CdAlPSe [R3m, rhombohedral] was studied in LDA, where its calculated energy gap equals 1.4 eV. Within PBEsol, KCN [Pmmn, orthorhombic] is found to have a cell volume per atom of 22 Å³ per atom. ZrAg₅O₃ [P31m, trigonal] was studied in PET-OMat-S (machine-learned potential), where its cell volume per atom equals 16 Å³ per atom. AsSI [C2/m] (on the lattice of SbSI) was studied in DSH, where its calculated Eg (direct) equals 2.090 eV. Within r²SCAN, TaHfWMo [P4mm, tetragonal] is found to have a crystal density of 15.18 g/cm3, a mean NN distance of 2.805 Å, an a of 3.252 Å, a unit-cell parameter c of 6.614 Å and an average distance from the Hf site to its 8 nearest neighbors of 2.884 Å. Within WC, CdNbNi₂ [P4/mmm, tetragonal] is found to have a density of states within about 0.2 eV of the Fermi energy of 0.715 states/eV per atom. Within HISS+SOC, CsMgAgS2 [Cmme] (+1.5% biaxial strain in the (010) plane) (remark: without LO-TO splitting) is found to have a highest phonon wavenumber at q = 0 (without LO–TO splitting) of 383 1/cm. Within PBEsol, Mg3Zn2Te5 [I-4m2] (+0.75% uniaxial strain along [001]) is found to have a frequency of the lowest Γ-point optical mode (negative values denote imaginary frequencies) of 31.62 1/cm, a mean high-frequency relative permittivity of 6.819, a zero-frequency electronic refractive index (directional average) of 2.611 and a Δn (ne − no) of -0.036. Within optB88-vdW, Ta₂Tl [I4/mmm, tetragonal] is found to have a cell volume per atom of 20 Å³ per atom. Ir₂BiSbP₂ [P2₁, monoclinic] was studied in HSE06, where its formation energy per atom equals -0.6 eV per atom. Si3CGe2 [I-4m2] (-1.2% uniaxial strain along [110]) was studied in PET-OMAD-S (machine-learned potential), where its frequency of the lowest Γ-point optical mode (negative values denote imaginary frequencies) equals 91.47 1/cm. Al₄AsBi₃ [R3m, rhombohedral] was studied in SevenNet-l3i5 (machine-learned potential), where its cell volume per atom equals 31 Å³ per atom. Experimentally, unstrained TeO2 (amorphous) has an optical gap of 3.44 eV. TeO₂ [Fdd2, orthorhombic] (uniaxially strained by +1% along [010]) was studied in HSE06, where its calculated energy gap equals 4.5 eV. RbKSe [P4₂/mmc, tetragonal] was studied in evGW0@PBEsol, where its calculated energy gap equals 3.5 eV. Within r²SCAN, B₄PNSb₂ [R3m, rhombohedral] is found to have a crystal density of 5.060 g/cm3, a mean NN distance of 1.914 Å, an a of 3.385 Å, a unit-cell parameter c of 32.92 Å and an average distance from the N site to its 4 nearest neighbors of 1.895 Å. Ru₂NiAl₃ [P-3m1, trigonal] (at 2.5 gigapascals) was studied in HSE12s, where its density of states within about 0.2 eV of the Fermi energy equals 0.177 states/eV per atom. Within PBEsol, Pd₆FeCoAg₄ [I4/mmm, tetragonal] (remark: not the ground state) is found to have a net spin moment of 0.5 μB/atom. Measurements on unstrained HgS (cinnabar (alpha), P3121) find a band gap of 2.1 eV (direct). Within r2SCAN+D4+SOC, cinnabar (HgS) (under biaxial strain of -0.8% in the (11-20) plane) is found to have a calculated energy gap of 1.8 eV. Within rVV10, SnMo3S2Se6 [P3m1] is found to have a cell volume per atom of 22 Å³ per atom. Within HSE06, GaInPSb [I2₁2₁2₁, orthorhombic] is found to have a calculated energy gap of 0.6 eV. Within r2SCAN+rVV10, B₃N₂P [R32, rhombohedral] (remark: doubtful) is found to have a conduction-band effective mass of 0.96 m_e. tetragonal TaNi₃ was studied in HISS (remark: without LO-TO splitting), where its highest phonon wavenumber at q = 0 (without LO–TO splitting) equals 271 1/cm. CdHgZn₂S₄ [R3m, rhombohedral] was studied in LDA, where its calculated energy gap equals 0.6 eV. Within SevenNet-0 (machine-learned potential), ZnSnSe₃ [R-3, rhombohedral] (remark: without LO-TO splitting) is found to have a highest phonon wavenumber at q = 0 (without LO–TO splitting) of 205 1/cm. Ga3BP3As [Amm2] was studied in PBEsol, where its cell volume per atom equals 18 Å³ per atom. MgZn₄S₅ [R-3m, rhombohedral] was studied in PBEsol, where its formation energy per atom equals -0.7 eV per atom. Within GFN1-xTB (tight binding), In₂PAs [P3m1, trigonal] (under biaxial strain of -1.2% in the (0001) plane) is found to have a strain energy of 2.687 meV/atom and a ⟨σ∥⟩ (tension positive) of -1.303 GPa. Cd₃Sb₂ [P-3m1, trigonal] (keeping the In₃Sb₂ lattice) was studied in PBEsol, where its density of states within about 0.2 eV of the Fermi energy equals 0.498 states/eV per atom, its orientationally averaged unscreened plasma frequency equals 3.824 eV, its unscreened plasma energy in the basal plane equals 3.918 eV, its Drude plasma energy ħω_p along the c axis equals 3.629 eV, its ρ × λ (directional average) equals 20.77 10⁻¹⁶ Ω m² and its ab-plane ρ × λ equals 19.88 10⁻¹⁶ Ω m². Within PBEsol, InAlAsBi [P222₁, orthorhombic] is found to have a formation energy per atom of -0.1 eV per atom. AlSnSe₂ [I4/mcm, tetragonal] was studied in HSE06, where its density of states within about 0.4 eV of the Fermi energy equals 0.254 states/eV per atom and its maximum zone-centre vibrational frequency of the computational cell equals 414.1 1/cm. Within PBEsol, CaHg [Cmcm] (remark: without LO-TO splitting) is found to have a highest phonon wavenumber at q = 0 (without LO–TO splitting) of 167 1/cm. Within PBEsol, AlPSe₄ [I-4, tetragonal] is found to have a Debye temperature ΘD from the average sound velocity of 207.7 K.